Q: What does PBEsol give for SrTaS3 [Pnma]?
A: The crystal density is 6.00 g cm⁻³, the energy above the lowest-energy combination of other phases is 93 meV per atom and the electronic DOS g(EF) is 0.64 per eV per atom.

Q: What does PBEsol give for Sc3O4 [Cmcm]?
A: The crystal density is 4.34 g cm⁻³, the energy above the lowest-energy combination of other phases is 32 meV per atom and the electronic DOS g(EF) is 0.26 per eV per atom.

Q: What does r2SCAN give for Sc4As3Se [Cmmm]?
A: The crystal density is 4.91 g cm⁻³, the energy above the lowest-energy combination of other phases is 1 meV per atom, the cohesive energy of the solid is 5.10 eV atom⁻¹ and the electronic DOS g(EF) is 0.24 per eV per atom.

Task: estimate the r2SCAN result for ordered ScSe0.75S0.25 [P-3m1].
Answer: crystal density 4.75 g cm⁻³, energy above the lowest-energy combination of other phases 3 meV per atom, cohesive energy of the solid 5.25 eV atom⁻¹ and electronic DOS g(EF) 0.38 per eV per atom